Formula  Symmetry  Theory  Remark  Result
Dy2Tl  Pmmn  r²SCAN  -  unscreened intraband plasma energy 2.06 eV; unscreened plasma energy (minimum over polarisation directions) 1.99 eV; lowest-energy plasmon 12.54 eV; negative of the ratio of the real to the imaginary part of the permittivity at 633 nm 0.00; total solar absorptance of an opaque surface 47 %; T_vis of a 10 nm film 28 %
bismuth(III) telluride  #167  r2SCAN+rVV10  -  average Bader charge of Bi 0.85 e; average Bader charge of Te -0.57 e
Rb₂Pt₂Cd  #166  r2SCAN+rVV10  -  unscreened intraband plasma energy 4.11 eV; unscreened plasma energy (minimum over polarisation directions) 2.26 eV; lowest-energy plasmon 5.72 eV; negative of the ratio of the real to the imaginary part of the permittivity at 633 nm 0.74; total solar absorptance of an opaque surface 52 %; T_vis of a 10 nm film 68 %
Sr₃Pt₃Ge  #12  r²SCAN  -  computed energy gap including spin-orbit interaction 0.00 eV
LaMgAu2Ga  I-4m2  r²SCAN  -  electric field gradient (EFG) V_zz at lanthanum nuclei 9.46 ×10²¹ V/m²; η_Q(La) 0.00; magnitude of e²qQ/h at the La site 47.1 MHz; highest La NQR frequency 10.1 MHz; electric field gradient (EFG) V_zz at magnesium nuclei -0.96 ×10²¹ V/m²; η_Q(Mg) 0.00
BaCu₄VO(PO₄)₄  #90  r2SCAN+U  -  mean atomic spin moment of copper including its induced spin density 1 μB; mean atomic spin moment of vanadium including its induced spin density 1 μB
BaSnF6  R-3m  r²SCAN  -  B/G 2.26; speed of sound (longitudinal) 4.21 km s⁻¹; transverse speed of sound 2.22 km s⁻¹; average acoustic velocity 2.48 km s⁻¹; T_Debye 299 K; minimum lattice contribution to the thermal conductivity 0.79 W/mK
Mg2AgZn3  R-3m  r²SCAN  -  unscreened intraband plasma energy 6.45 eV; unscreened plasma energy (minimum over polarisation directions) 6.34 eV; lowest-energy plasmon 11.30 eV; negative of the ratio of the real to the imaginary part of the permittivity at 633 nm 0.72; total solar absorptance of an opaque surface 25 %; T_vis of a 10 nm film 14 %
Ti₈CoNi₃  #123  r²SCAN  -  shear elastic modulus 68.5 GPa; E-modulus 178 GPa; Poisson's ratio ν 0.30; mass density 5.93 g cm⁻³; inverse volume compressibility 149 GPa; universal elastic anisotropy index 0.26
GdBe₃As₃  #148  r²SCAN  -  shortest Be–As bond length 2.29 Å; shortest Gd–As bond length 2.88 Å
HfZrTiPd₄As₄  #6  r²SCAN  -  magnitude of e²qQ/h at the Zr site 14.3 MHz; highest Zr NQR frequency 4.30 MHz; electric field gradient (EFG) V_zz at titanium nuclei 2.62 ×10²¹ V/m²; η_Q(Ti) 0.84; magnitude of e²qQ/h at the Ti site 15.7 MHz; highest Ti NQR frequency 3.10 MHz
Sc₄RuPd  #123  r²SCAN  -  Sc 3d partial density of states at the Fermi level per eV per Sc atom 0.87; Ru 4d partial density of states at the Fermi level per eV per Ru atom 0.29; Pd 4d partial density of states at the Fermi level per eV per Pd atom 0.19
Au₆ZnAl  #139  r²SCAN  -  shear elastic modulus 16.3 GPa; E-modulus 47.2 GPa; Poisson's ratio ν 0.45; mass density 15.9 g cm⁻³; inverse volume compressibility 145 GPa; universal elastic anisotropy index 15
PuPd₅  #65  r²SCAN  -  real part of the dielectric function at 633 nm 0.68; ε″(633 nm) 21
Ca₂AgSn₃  #8  r²SCAN  -  absorption cross section per particle volume (C_abs/V) for a small sphere immersed in water, 400 to 700 nm 14 μm²/μm³; absorption cross section per particle volume (C_abs/V) for a small sphere immersed in water, 700 to 1350 nm 5.2 μm²/μm³
K₃GaO₃  #12  r²SCAN  -  elastic stiffness constant C46 7.5 GPa
Cs₂PdSeS  #44  r2SCAN+rVV10  -  Cs 5p electron count per atom (filled states) 5.9; occupied Cs 5p band center relative to the valence band maximum -8.93 eV; Pd 4d electron count per atom (filled states) 9.0; occupied Pd 4d band center relative to the valence band maximum -2.42 eV; Se 4p electron count per atom (filled states) 4.9; occupied Se 4p band center relative to the valence band maximum -2.24 eV
Rb3Pr2NdO6  C2/m  r2SCAN shifted to the HSE06 gap  4f levels left out  absorption threshold for vertical transitions at α = 1 μm⁻¹ 4.86 eV; computed absorption onset relative to the band gap 0.06 eV; absorption threshold for vertical transitions at α = 10 μm⁻¹ 5.26 eV; direct optical absorption coefficient α at λ = 589 nm 0.00 per μm; ideal PCE at 0.5 μm absorber thickness (direct transitions only) 0.0 %
K₃NaTh₂O₆  #15  HSE06  -  computed direct gap E_g^dir 5.26 eV; computed energy gap including spin-orbit interaction 5.02 eV; computed E_g^dir (with SOC) 5.02 eV
RbPbSnBr₅  #15  r2SCAN+rVV10  -  average Bader charge of Rb 0.86 e; average Bader charge of Pb 1.20 e; average Bader charge of Sn 1.17 e; average Bader charge of Br -0.65 e
Bi2NiO6  Pnnm  r2SCAN+U  -  elastic stiffness constant C44 69.9 GPa; elastic stiffness constant C55 41.6 GPa; elastic stiffness constant C66 80.0 GPa
RbGeSbS₄  #14  r2SCAN+rVV10  -  E_form -0.7 eV atom⁻¹
MoGa4  Im-3m  r²SCAN  -  Mo 4d partial density of states at the Fermi level per eV per Mo atom 0.11; Ga 4s partial density of states at the Fermi level per eV per Ga atom 0.001; Ga 4p partial density of states at the Fermi level per eV per Ga atom 0.023
C14H14O2Se  P-1  HSE06  -  computed direct gap E_g^dir 3.60 eV; computed energy gap including spin-orbit interaction 3.55 eV